## BaSrYSbO6 in F-43m
r2SCAN with spin–orbit coupling results
r2SCAN Eg w/ SOC: 4.69 eV

## Li3SrVN3 in R-3
r2SCAN with spin–orbit coupling results
r2SCAN Eg w/ SOC: 2.52 eV

## B12CaMg in P4/mmm
r2SCAN with spin–orbit coupling results
r2SCAN Eg w/ SOC: 0.31 eV

## GaLiO4Pd in Imma
r2SCAN with spin–orbit coupling results
r2SCAN Eg w/ SOC: 1.63 eV

## CaTe4Y2 in Cmcm
r2SCAN with spin–orbit coupling results
r2SCAN Eg w/ SOC: 0.53 eV

## C11H13N5O6 in P-1
r2SCAN with spin–orbit coupling results
r2SCAN Eg w/ SOC: 2.35 eV

## CaLaAgTe3 in P21/m
r2SCAN with spin–orbit coupling results
r2SCAN Eg w/ SOC: 0.80 eV

## NaO5PaTi in C2/c
r2SCAN with spin–orbit coupling results
r2SCAN Eg w/ SOC: 3.53 eV